Simulation summary

r2SCAN on HSE06 geometries gives Ti on Si's site next to interstitial C in 4H-SiC (space group P63mc) (4H polytype, charge -1, spin 1/2, on the quasi-cubic site of Si, about Cs symmetry, nucleus: Ti with 5 C at 1.91 to 2.09 Å, part of the defect, 1.91 Å from the atom with the most spin) a net spin on the atom (in its Voronoi cell) of 0.130 electrons.